According to revPBE, rhombohedral Al₂YLaO₆ in R32 (+1.2% uniaxial strain along [0001]) has a theoretical smallest direct gap of 4.725 eV.

According to DFT-PBE, trigonal Zn₂CaSb₂ in P3̄m1 (at 2 GPa) has a density of states within about 0.2 eV of the Fermi level of 0.041 states/eV per atom.

According to DFT-PBE, trigonal Sn₂AgLi in P3̄m1 (at 1 GPa) has a density of states within about 0.2 eV of the Fermi level of 0.384 states/eV per atom and a mean Fermi velocity of 9.654 10⁵ m/s.

According to DFT-PBE, PdNiSi in F-43m (remark: without LO-TO splitting) has a highest zone-center phonon frequency of 278 cm-1.

In experiments on BaTiO3 (cubic, Pm-3m) at ambient pressure, the Young's modulus is 120 GPa (ceramic, above Tc), the C11 is 214 GPa, the C12 is 140 GPa and the C44 is 108 GPa (single crystal, paraelectric phase). In experiments on BaTiO3 (tetragonal, P4mm) at ambient pressure, the shear modulus is 67 GPa (293 K, polycrystal average from single-crystal data). At the SevenNet-0 (machine-learned potential) level, cubic BTO in Pm3̄m (at 4 GPa, started as Imma) shows a shear modulus (Hill average) of 104.3 GPa, a Young's modulus (Hill average) of 261.5 GPa, an elastic constant C11 of 303.6 GPa, an elastic constant C12 of 113.4 GPa, an elastic constant C44 of 110.9 GPa and an enthalpy relative to the Pm-3m structure of 0.00 meV/atom.

At the PBE+D3 level, rhombohedral Pb₂CGe in R3m (+3.6% shear strain between [0001] and [1-100]) shows a density of states at the Fermi level of 0.240 states/eV per atom, an energy relative to the unstrained cell of 2.255 meV/atom and a shear stress of 0.754 GPa.

At the DFT-PBEsol level, tetragonal TiZrPbSrO₆ in P4mm (remark: doubtful) shows a hole mass (harmonic mean over directions) of 1.614 m_e.

At the r2SCAN+D3(BJ) level, cubic Cs₂SiF₆ (cesium fluorosilicate) in Fm3̄m (-2% uniaxial strain along [111]) shows a static dielectric constant of 4.6.

According to SevenNet-0+D3(BJ) (machine-learned potential), Ga2TeSe in R3m (at 4 GPa) (remark: without LO-TO splitting) has a highest zone-center phonon frequency of 304 cm-1.

At the DFT (LDA) level, cubic Al₄ZnCdO₈ in F4̄3m (+1.5% uniaxial strain along [110]) (remark: doubtful) shows a hole mass (harmonic mean over directions) of 0.867 m_e.

According to PBE+D3(BJ), monoclinic MoWNbS₆ in Cm (+1% biaxial strain in the (100) plane) has a density of states within about 0.2 eV of the Fermi level of 0.334 states/eV per atom, an energy relative to the unstrained cell of 1.300 meV/atom and a mean in-plane stress, positive in tension of 1.319 GPa.

At the DFT-PBE level, rhombohedral GaSc₄N₅ in R3̄m shows a density of 4.769 g/cm³, a mean distance to the nearest neighbour of 2.226 Å, a lattice constant a of 3.170 Å, a lattice constant c of 38.35 Å and a mean distance from the Ga site to its 6 nearest neighbours of 2.187 Å.